Computed values

O dangling bond (backed by one Si) with added F near the interface of SiO2 on Si(001) (model 2), distance from interface 2 into the amorphous SiO<sub>2</sub>: 3.8 Å | DFT-HSE06 (remark: one site in one model; the passivant doesn't stay bonded at the defect; the defect moves or rebonds away from this site; its depth differs with its charge) | total spin moment in charge state -1: 1 μ_B | shortest bond length of the F atom, to Si, charge state -1: 1.589 Å | atomic charge of F in the intrinsic atomic orbital basis, charge state -1: -0.52 e | maximum Hirshfeld spin moment on a single atom (Si), charge state -1: 0.31 μ_B
a Si dangling bond (backed by three Si) with added O near the interface of SiO2 on Si0.75Ge0.25(001) strained to Si, 0.8 Å into the Si0.75Ge0.25 from interface 2 | DFT-HSE06 (remark: one site in one model; the passivant also bonds to other atoms) | total spin moment in charge state -1: 0.00 μ_B | shortest bond length of the O atom, to Si, charge state -1: 1.599 Å | atomic charge of O in the intrinsic atomic orbital basis, charge state -1: -0.90 e
C on O's site with added H near the interface of amorphous SiO2 on amorphous InGaZnO4 (model 2), 1.9 Å into the amorphous InGaZnO4 from interface 1 | DFT-HSE06 (remark: one site in one model) | total spin moment in charge state +1: 0.00 μ_B
Si on Ga's site near the interface of Si3N4 on the polar faces of Al0.25Ga0.75N, 3.9 Å into the Al0.25Ga0.75N from interface 2, the N face, (000-1), of Al0.25Ga0.75N against Si3N4, at a site bonded to 4 N | DFT-HSE06 (remark: one site in one model) | total spin moment in charge state +1: 0.00 μ_B | shortest bond length of the Si atom, to N, charge state +1: 1.783 Å | atomic charge of Si in the intrinsic atomic orbital basis, charge state +1: 1.44 e
O vacancy in the interfacial region of orthorhombic HfO<sub>2</sub>(100) on amorphous SiO<sub>2</sub>, at a depth of 0.6 Å in amorphous SiO<sub>2</sub> from interface 1, with 1 Hf and 1 Si nearest neighbors | DFT-HSE06 (remark: one site in one model) | total spin moment in charge state +2: 0.00 μ_B | min. Si-Hf distance across vacancy (charge state +2): 5.69 Å
C on N's site with added H near the interface of Si3N4 on the polar faces of GaN, 6.0 Å deep in GaN, interface 2, N-face (000-1) GaN/Si<sub>3</sub>N<sub>4</sub> | DFT-HSE06 (remark: one site in one model) | total spin moment in charge state 0: 0.00 μ_B
added La atom in a-Si<sub>4</sub>O<sub>5</sub>N<sub>2</sub>, +1 charge state, average over supercells | DFT-r2SCAN (remark: a learned potential made the glass) | N↑ − N↓ in the initial state of migration: 0.0 μ_B | d<sub>min</sub>(La–X), X = any atom, migration initial state: 2.18 Å | strain energy of the glass in the initial state of migration: 6.78 eV
an O vacancy near the interface of Al2O3 on As-terminated In0.5Ga0.5As(001), 1.3 Å into the amorphous Al2O3 from interface 2, the lower As-terminated (001) face of In0.5Ga0.5As against Al2O3, at a site bonded to 3 Al | DFT-HSE06 (remark: one site in one model) | total spin moment in charge state +1: 1 μ_B | shortest Al-Al distance across the vacancy in charge state +1: 3.04 Å | maximum Hirshfeld spin moment on a single atom (Al), charge state +1: 0.32 μ_B
Sb in the Ge dangling-bond site backed by two Ge and one O, near the interface between GeO<sub>2</sub> and Ge(001), 0.8 Å deep in Ge, measured from interface 1 | DFT-HSE06 (remark: one site in one model) | total spin moment in charge state +1: 1 μ_B | shortest bond length of the Sb atom, to Ge, charge state +1: 2.623 Å | atomic charge of Sb in the intrinsic atomic orbital basis, charge state +1: 0.30 e | maximum Hirshfeld spin moment on a single atom (Sb), charge state +1: 0.70 μ_B
interstitial H near the interface of SiO2 on relaxed Si0.25Ge0.75(001), 1.2 Å into the amorphous SiO2 from interface 2, bonded to 1 Ge at charge +1, bonded to 1 Si at charge -1 | DFT-HSE06 (remark: one site in one model) | total spin moment in charge state +1: 0.00 μ_B | shortest bond length of the H atom, to Ge, charge state +1: 1.523 Å | atomic charge of H in the intrinsic atomic orbital basis, charge state +1: -0.01 e
an In vacancy near the interface of pseudomorphic In0.5Ga0.5As on InP(001), 8.1 Å into the In0.5Ga0.5As from interface 1, at a site bonded to 4 As | DFT-HSE06 (remark: one site in one model) | total spin moment in charge state -1: 2 μ_B | shortest As-As distance across the vacancy in charge state -1: 3.60 Å | maximum Hirshfeld spin moment on a single atom (As), charge state -1: 0.49 μ_B
S on O's site near the interface of amorphous HfO2 on monolayer MoS2, 1.4 Å into the amorphous HfO2 from interface 2, at a site bonded to 3 Hf | HSE06+D3(BJ) (remark: one site in one model) | total spin moment in charge state +1: 1 μ_B | shortest bond length of the S atom, to Hf, charge state +1: 2.673 Å | atomic charge of S in the intrinsic atomic orbital basis, charge state +1: -0.42 e | maximum Hirshfeld spin moment on a single atom (S), charge state +1: 0.52 μ_B
O vacancy with 2 N in place of 2 O beside it near the interface of amorphous HfO2 on monolayer WS2, distance from interface 1 into the amorphous HfO<sub>2</sub>: 1.1 Å | HSE06+D3(BJ) (remark: one site in one model; involves a charge at which two N have bonded as N2 or its anion; the defect moves or rebonds away from this site) | total spin moment in charge state +5: 1 μ_B | maximum Hirshfeld spin moment on a single atom (N), charge state +5: 0.35 μ_B
Si vacancy near the SiO<sub>2</sub>/4H-SiC(11-20) interface, in 4H-SiC, 6.8 Å from interface 1, site coordinated by 4 C | DFT-HSE06 (remark: one site in one model) | total spin moment in charge state -4: 0.00 μ_B | shortest C-C distance across the vacancy in charge state -4: 3.32 Å
O interstitial near the m-ZrO<sub>2</sub>(001)/a-SiO<sub>2</sub> interface, 3.6 Å into the monoclinic ZrO2 from interface 1, bonded to 1 O + 3 Zr at charge +2, bonded to 3 Zr at charge -2 | DFT-HSE06 (remark: one site in one model; its depth differs with its charge) | total spin moment in charge state +1: 1 μ_B | nearest-neighbor distance of the O atom, to O, charge state +1: 1.334 Å | atomic charge of O in the intrinsic atomic orbital basis, charge state +1: -0.14 e | maximum Hirshfeld spin moment on a single atom (O), charge state +1: 0.53 μ_B
N vacancy near the interface of a SiO<sub>2</sub> layer on the polar faces of Al<sub>0.25</sub>Ga<sub>0.75</sub>N, 3.2-Å depth in Al<sub>0.25</sub>Ga<sub>0.75</sub>N relative to interface 2, (000-1) (N-polar) Al<sub>0.25</sub>Ga<sub>0.75</sub>N face adjoining SiO<sub>2</sub>, bonded to 2 Al plus 2 Ga atoms | DFT-HSE06 (remark: one site in one model) | total spin moment in charge state +2: 1 μ_B | min. Al-Ga distance across vacancy (charge state +2): 3.39 Å | maximum Hirshfeld spin moment on a single atom (Ga), charge state +2: 0.23 μ_B
one additional Co atom in an amorphous SiOₓ network with x = 1.5, charge state 0, averaged over the lowest-energy site in each cell | DFT-r2SCAN (remark: the glass is a bond-switching model) | total magnetization: 1 μ_B
N_O + H near the interface of amorphous Al<sub>2</sub>O<sub>3</sub> on amorphous In<sub>3</sub>GaZn<sub>2</sub>O<sub>8</sub>, distance from interface 1 into the amorphous In<sub>3</sub>GaZn<sub>2</sub>O<sub>8</sub>: 6.9 Å | DFT-HSE06 (remark: one site in one model) | total spin moment in charge state +4: 0.00 μ_B
substitutional Ga on an Hf site near the amorphous HfO<sub>2</sub>/amorphous InGaZn<sub>4</sub>O<sub>7</sub> interface, at a depth of 1.0 Å in amorphous HfO<sub>2</sub> from interface 1, 7-fold coordinated by O | DFT-HSE06 (remark: one site in one model) | total spin moment in charge state -1: 0.00 μ_B | shortest bond length of the Ga atom, to O, charge state -1: 1.850 Å | atomic charge of Ga in the intrinsic atomic orbital basis, charge state -1: 1.05 e
a Si vacancy near the interface of HfSiO4 on Si(001), 4.6 Å into the Si from interface 1, the upper (001) face of Si against HfSiO4, at a site bonded to 4 Si | DFT-HSE06 (remark: one site in one model) | total spin moment in charge state -1: 1 μ_B | shortest Si-Si distance across the vacancy in charge state -1: 2.63 Å | maximum Hirshfeld spin moment on a single atom (Si), charge state -1: 0.40 μ_B
an As vacancy near the interface of pseudomorphic Al0.25Ga0.75As on GaAs(001), 9.2 Å into the GaAs from interface 1, at a site bonded to 4 Ga | DFT-HSE06 (remark: one site in one model; the defect moves or rebonds away from this site) | total spin moment in charge state -2: 1 μ_B | shortest Ga-Ga distance across the vacancy in charge state -2: 2.47 Å | maximum Hirshfeld spin moment on a single atom (Ga), charge state -2: 0.19 μ_B
N_O substitutional defect near the Al<sub>2</sub>O<sub>3</sub>/GaN(0001) interface, 4.7 Å from the Ga-face GaN (0001) interface (interface 1) into the amorphous Al<sub>2</sub>O<sub>3</sub>, bonded to 3 Al | DFT-HSE06 (remark: one site in one model) | total spin moment in charge state +1: 0.00 μ_B | shortest bond length of the N atom, to O, charge state +1: 1.526 Å | atomic charge of N in the intrinsic atomic orbital basis, charge state +1: -0.69 e
C substituting for Si close to the interface between Al<sub>2</sub>O<sub>3</sub> and 4H-SiC(0001), depth 3.4 Å in 4H-SiC from interface 1, Si-face (0001) 4H-SiC/Al<sub>2</sub>O<sub>3</sub>, 4-fold C-coordinated site | DFT-HSE06 (remark: one site in one model) | total spin moment in charge state -2: 0.00 μ_B | nearest-neighbor distance of the C atom, to C, charge state -2: 1.600 Å | atomic charge of C in the intrinsic atomic orbital basis, charge state -2: -0.25 e
Fe_Zr defect in a free-standing 1T-ZrS<sub>2</sub> monolayer | DFT-HSE06 (remark: such sites, shapes and spins missed their lab check) | total spin moment, charge state +2: 4 μ_B | d<sub>min</sub>(Fe–S) in charge state +2: 2.28 Å | Bader charge on Fe (q = +2): 1.31 e | total spin moment, charge state +1: 5 μ_B | d<sub>min</sub>(Fe–S) in charge state +1: 2.27 Å | Bader charge on Fe (q = +1): 1.33 e